Compound	Space group	System	Method	Remark	Result
additional F atom in a-Ru$_{72}$B$_{28}$	-	in one cell, at the highest saddle of the easiest endless path, with nearby atoms Ru 2.05, B 2.18, Ru 2.23, Ru 2.26, Ru 2.27, Ru 2.48 Å away, without zero-point energy	r2SCAN	not checked against measurements; for H in metallic glasses such barriers are mostly above the measured ones; a learned potential made the glass	overall activation barrier per atom for permeation from F$_{2}$ in the gas phase 1.32 eV
N vacancy plus H close to the interface between Si$_{3}$N$_{4}$ and a polar face of GaN	-	1.4 Å into the GaN from interface 1, the Ga face, (0001), of GaN against Si3N4	HSE06	one site in one model; the passivant doesn't stay bonded at the defect; its depth differs with its charge	total spin magnetisation in charge state +3 1 μ_B; nearest-neighbor distance of the H atom, to N, charge state +3 1.026 Å; atomic charge of H in the intrinsic atomic orbital basis, charge state +3 0.32 e; largest atomic Hirshfeld spin population, on Ga, charge state +3 0.17 μ_B
amorphous SiOₓ with x = 1.5 (modelled as Si44O66)	-	reaction Si-O + HCl → Si-Cl + H-O of one molecule with one Si-O bond, at one 1.66 Å bond picked for a low transition state, with the attacked Si bonded to 3 O and 1 Si, and the leaving O to 2 Si at an angle of 121° to the bond, with the molecule beside it, before it reacts	r²SCAN+rVV10	the glass is a bond-switching model	net Bader charge of the silicon atom under attack 2.26 e; Bader charge of the leaving oxygen -1.62 e; Bader charge q of the Cl from the incoming molecule -0.40 e; partial charge (Bader) on the transferred H 0.40 e
α-cristobalite SiO2(101) with 4.9 single silanols per nm²	-	band of the Si-O stretch of O bonded to Hf and Si (one mode per cell) at the reacting site after the step Hf-O-H* + InMe3 → Hf-O-InMe2* + CH4 (earlier: HfCl4 binds at O-H and loses Cl as HCl, then H2O replaces the grafted group's Cl with OH, releasing HCl (three times)), 1.6 nm² cell	r²SCAN+rVV10	the product may have lower forms	average bond length for the stretching mode 1.609 Å; Cartesian harmonic force constant k coupling the two atoms along their bond 26.5 eV/Å²; band composition (share of the assigned motion) 54 %
a single Pt adatom at an A step (with a square microfacet) of Hf(0001)	-	-	transition-state theory on PBEsol	the same calculation in r2SCAN+rVV10 missed its lab check on barriers	terrace hopping rate per path at 25 °C 140000 s⁻¹; terrace hopping rate per path at 100 °C 3.8e+06 s⁻¹; terrace hopping rate per path at 250 °C 1.7e+08 s⁻¹; terrace hopping rate per path at 400 °C 1.4e+09 s⁻¹
amorphous In-Ga-Zn oxide (In:Ga:Zn = 3:1:1)	-	Ga atom (bonded to 4 O at 1.83 to 1.91 Å), defect-free, quenched sample 5	HSE06 on r²SCAN geometries	such values missed their lab check; a learned potential made the glass	nuclear quadrupole coupling constant C_Q of ⁷¹Ga -18.1 MHz
a single Bi adatom on Rh(110)	-	-	RPBE	the same calculation in r2SCAN+rVV10 missed its lab check on barriers	hopping barrier along the easiest diffusion direction 0.470 eV; adatom migration barrier for hopping in the second most favorable direction 1.152 eV; energy barrier for the exchange mechanism with a surface atom 1.022 eV
LaLuO$_{3}$ (perovskite)	-	(110) film at 0% biaxial strain, space group P-1, pseudocubic axes a ≤ b	LDA	the same calculation in r2SCAN+rVV10 missed its lab check; r2SCAN+rVV10 missed a lab check of how strain shifts anatase's soft mode	soft TO mode frequency for E ∥ a 88 cm⁻¹; soft-mode wavenumber along b 130 cm⁻¹; soft-mode frequency along the c axis 130 cm⁻¹; a-axis soft-mode contribution normalized to the a-axis ionic dielectric constant 0.44; soft-mode fraction of the ionic dielectric constant along b 0.21; soft-mode fraction of the ionic dielectric constant along c 0.20
copper	Fm$\bar{3}$m, cubic	random distribution of Zn on the Cu sublattice, 12.0 per 100 lattice sites, atoms at rest, averaged over directions	r²SCAN + Kubo-Greenwood on PBEsol geometries	-	electrical resistivity in the T → 0 limit 1.9 μΩ·cm; ratio of residual resistivity ρ$_{0}$ to defect content 0.16 μΩ cm per % of sites
gas-phase DEA pathway from ZrF$_{4}$(PH$_{3}$) to F plus a ZrF$_{3}$(PH$_{3}$)⁻ ion consisting of weakly bound subunits	-	-	r²SCAN-D4//ωB97X-D3(BJ)	not checked against measurements; another form is lower in this method	thermodynamic energy threshold E$_{thr}$ at 0 K 6.12 eV
alpha-Al2O3	R-3c	C on O's site next to Ca on Al's site, charge 0, spin 1/2, about C1 symmetry, nucleus: Al with 6 O at 1.84 to 2.02 Å, 2.56 Å from the atom with the most spin	PBEsol on HSE06 geometries	this charge is never the stable one; the isotropic part lacks core polarization	²⁷Al Fermi contact coupling A$_{iso}$ 22.9 MHz; b(²⁷Al) = (A$_{∥}$ − A$_{iso}$)/2 1.50 MHz
amorphous ZnSnO$_{3}$ network	-	reaction Zn-O + HF → Zn-F + H-O of one molecule with one Zn-O bond, at one 1.93 Å bond picked as typical, with the attacked Zn bonded to 4 O, and the leaving O to 3 Zn and 1 Sn at angles of 110°, 119° and 126° to the bond	r²SCAN+rVV10	this method missed its lab check on reaction energies; a learned potential made the glass; other bonds change too; the search is unsure in glasses with a metal; the molecule falls apart with no barrier; the attacked bond doesn't fully break	reaction energy relative to the gas-phase molecule and the pristine glass (negative = exothermic) -0.64 eV